First-principles data

formula; functional; result
RhH(CO)3 + Cl2 → RhHCl2(CO)3 (gas phase, oxidative addition); ωB97X-D3(BJ); "Hirshfeld partial charge on the Rh atom of the first reactant 0.07 e; Cl-Cl bond length (reacting bond, second reactant) 1.98 angstrom; bond order (Mayer) of the second reactant's Cl-Cl bond involved in the reaction 1.10; Hirshfeld charge of the reacting Cl atom in the second reactant 0 e"
the gas-phase oxidative addition Rh(EtCp)(CO) + CH3CH2I → Rh(C2H5)(EtCp)I(CO); ωB97X-D3(BJ); "Hirshfeld partial charge on the Rh atom of the first reactant 0.21 e; second reactant's reacting C–I bond length 2.13 angstrom; MBO(C–I) for the reacting bond in the second reactant 1.03; Hirshfeld charge of the reacting C atom in the second reactant -0.08 e"